Within DFT (r2SCAN), rhombohedral ZnScO in R-3m, No. 166 is found to have a formation energy from the elements of -2.07 eV atom⁻¹.

hexagonal HfMnGe (20-21) in P-62m, No. 189 was studied in DFT (r2SCAN), where its electron work function equals 4.06 eV.

P2Se5 in P-1 (no spin) was studied in r²SCAN+rVV10, where its ρ_calc equals 3.88 g/cm3 and its crystal binding energy relative to isolated atoms equals 2.93 eV atom⁻¹.

Within DFT (r2SCAN), monoclinic La3Ag3Al2 in P21/m, No. 11 is found to have a max. atomic moment of 0.23 Bohr magnetons, a magnetic polarization J of 0.00 T, a magnitude of the spin polarisation of the Fermi-level density of states of 0.00 % and an energy of the lowest non-ferromagnetic order relative to the ferromagnetic state of -13 meV per magnetic atom.

Within DFT (r2SCAN), triclinic Cr4Si3 in P-1, No. 2 (remark: the magnetic order is undecided) is found to have a max. atomic moment of 2.73 Bohr magnetons, a magnetic polarization J of 0.16 T, a magnitude of the spin polarisation of the Fermi-level density of states of 18 % and an energy of the lowest non-ferromagnetic order relative to the ferromagnetic state of -43 meV per magnetic atom.

Within r²SCAN+rVV10, monoclinic CuAl2SiTe6 in C2, No. 5 is found to have a ρ_calc of 4.98 g/cm3, a decomposition energy (negative if stable) of 24 meV/atom and a crystal binding energy relative to isolated atoms of 3.44 eV atom⁻¹.

tetragonal Mn4SiO10 in P42/m, No. 84 was studied in r²SCAN+U, where its elastic shear modulus equals 139 GPa and its elastic modulus (E) equals 354 GPa.

triclinic Y2Zr5O13 in P1, No. 1 was studied in DFT (r2SCAN), where its elastic shear modulus equals 96 GPa and its elastic modulus (E) equals 250 GPa.

Within DFT (r2SCAN), orthorhombic SrCr3Ga5 in Pnma, No. 62 is found to have a volume of 18.4 Å³ per atom.

cubic Hf2Ti3Fe8Sb3 in Pm-3m, No. 221 was studied in DFT (r2SCAN), where its magnetization M equals 0.00 Bohr magnetons per atom.

Within r²SCAN+rVV10, orthorhombic Hf2Te5 in Pmma, No. 51 is found to have a magnetization M of 0.00 Bohr magnetons per atom.

Within r²SCAN+rVV10, monoclinic ordered Mg0.25Hg0.75O in C2, No. 5 is found to have a formation energy from the elements of -1.07 eV atom⁻¹.

Within DFT (r2SCAN), cubic CsCrN2 in Fd-3m, No. 227 is found to have a max. atomic moment of 0.99 Bohr magnetons, a magnetic polarization J of 0.17 T, a magnitude of the spin polarisation of the Fermi-level density of states of 81 % and an energy of the lowest non-ferromagnetic order relative to the ferromagnetic state of 33 meV per magnetic atom.

cubic Nb6NiAl (221) in Pm-3, No. 200 was studied in DFT (r2SCAN), where its electron work function equals 3.85 eV.

TlBaF5 in C2/c was studied in hybrid DFT (HSE06), where its calculated energy gap equals 4.98 eV.

Within DFT (r2SCAN), Nd2MgIrO6 in P21/c (remark: 4f moments left out; the magnetic order is undecided) is found to have a magnetization M of 0.00 Bohr magnetons per atom.